Simulation summary

Q: What does PET-OMAD-S (machine-learned potential) give for Zr3SnSe2Te6 [P2/m] (remark: doubtful: it includes the strain energy of another functional's geometry)?
A: The ΔH_f is -0.77 eV atom⁻¹.

Task: estimate the rev-vdW-DF2 result for orthorhombic ScHSSe [Cmc21, #36] (+3% biaxial strain in the (010) plane).
Answer: electron effective mass m* 0.93 mₑ

Q: What does hybrid DFT (HSE06) give for rhombohedral ordered Mg0.2Cd0.8S0.6Te0.4 [R3m, #160] (+1.5% uniaxial strain along [0001])?
A: The unit-cell parameter a is 4.310 Å, the unit-cell parameter c is 54.12 Å, the calculated density is 4.722 g/cm³, the average nearest-neighbor distance is 2.622 Å, the shortest center-to-vertex distance in the S coordination polyhedron is 2.550 Å and the longest S–neighbour distance in the first coordination sphere is 2.611 Å.

Task: estimate the MACE-MPA-0+D3(BJ) (machine-learned potential) result for BaB2HfO6 [R-3].
Answer: compression modulus 99 GPa

Q: What does PBE+U give for triclinic MnV2Na3O6 [P-1, #2]?
A: The ΔH_f is -2.23 eV atom⁻¹.

Q: What does WC give for Cu2ZnGeSe4 [I-4] (remark: doubtful: it includes the strain energy of another functional's geometry)?
A: The ΔH_f is -0.26 eV atom⁻¹.

Q: What does hybrid DFT (HSE06) give for orthorhombic GaIn2S [Cmcm, #63] (-3% biaxial strain in the (010) plane)?
A: The electronic DOS in a window of about ±0.2 eV centered on the Fermi energy is 0.290 states/eV per atom and the mean in-plane stress σ_∥ (positive = tensile) is -3.092 GPa.

Task: estimate the DFT (r2SCAN) result for tetragonal In3Sc4N7 [I4/mmm, #139] (+1% biaxial strain in the (001) plane, other dimensions held).
Answer: electron effective mass m* 0.36 mₑ

Q: What does DFT (PBEsol) give for tetragonal Cr3Ti2Sc [P4/mmm, #123] (+3.6% biaxial strain in the (001) plane) (remark: doubtful)?
A: The calculated bandgap energy is 0.00 eV.

Q: What does DFT (r2SCAN) give for trigonal AlNiCo7Ta3 [P3m1, #156]?
A: The average volume per atom is 12.6 Å³ per atom.

Q: What does hybrid DFT (HSE06) give for monoclinic HfBaSb2O8 [C2/m, #12]?
A: The calculated density is 5.427 g/cm³, the average nearest-neighbor distance is 1.951 Å, the unit-cell parameter a is 8.877 Å, the b lattice parameter is 5.925 Å, the unit-cell parameter c is 8.002 Å and the β (conventional cell) is 92.11 °.

Task: estimate the DFT (PBEsol) result for rhombohedral InCd2SbO6 [R3, #146] (remark: doubtful).
Answer: static dielectric constant κ 15.2

Task: estimate the hybrid DFT (HSE06) result for orthorhombic BiTi2Sc2Sb [Cmcm, #63].
Answer: calculated bandgap energy 0.00 eV

Task: estimate the r2SCAN+D3(BJ) result for monoclinic AlInTeSe2 [Cm, #8].
Answer: compression modulus 31 GPa

Q: What does DFT (PBEsol) give for cubic CuCo [Pm-3m, #221]?
A: The ΔH_f is 0.27 eV atom⁻¹.

Task: estimate the HISS result for tetragonal CoCa2O3Br [P4/nmm, #129].
Answer: calculated bandgap energy 3.74 eV

Task: estimate the DFT (PBEsol) result for monoclinic VTiMnTe4 [Cm, #8] (remark: not the ground state).
Answer: average distance from the Te site to its first coordination shell 2.739 Å

Q: What does r2SCAN+SOC give for orthorhombic ordered Mg0.5Zn0.5LaIn [Immm, #71]?
A: The ΔH_f is -0.44 eV atom⁻¹.

Task: estimate the DFT (r2SCAN) result for Ga4AlP2As3 [Imm2] (-2.4% biaxial strain in the (010) plane).
Answer: unit-cell parameter a 3.855 Å, b lattice parameter 4.008 Å, unit-cell parameter c 27.20 Å, calculated density 4.684 g/cm³, average nearest-neighbor distance 2.375 Å and shortest center-to-vertex distance in the Ga coordination polyhedron 2.343 Å

Q: What does r2SCAN+D3(BJ) give for cubic ZnTe (remark: doubtful: it includes the strain energy of another functional's geometry)?
A: The E − E(P63mc, form 1) is -2.94 meV/atom.

Q: What does r2SCAN+D3(BJ) give for hexagonal TiSe2 [P63mc, #186]?
A: The unit-cell parameter a is 3.536 Å, the unit-cell parameter c is 12.29 Å, the calculated density is 5.133 g/cm³, the average nearest-neighbor distance is 2.546 Å, the shortest center-to-vertex distance in the Se coordination polyhedron is 2.544 Å and the longest Se–neighbour distance in the first coordination sphere is 2.550 Å.
In the lab, TiSe2 (hexagonal, P-3m1) shows a density of 5.26 g/cm³.

Q: What does r2SCAN+SOC give for tetragonal Ru3V5 [P4/mmm, #123] (+2.25% biaxial strain in the (001) plane)?
A: The electronic DOS in a window of about ±0.2 eV centered on the Fermi energy is 1.094 states/eV per atom, the elastic strain energy is 18.57 meV/atom and the mean in-plane stress σ_∥ (positive = tensile) is 9.893 GPa.

Q: What does hybrid DFT (HSE06) give for cubic TaAlBa2O6 [Fm-3m, #225]?
A: The average volume per atom is 12.6 Å³ per atom.

Q: What does DFT (PBEsol) give for hexagonal SnAuCu6 [P-6m2, #187]?
A: The average volume per atom is 13.3 Å³ per atom.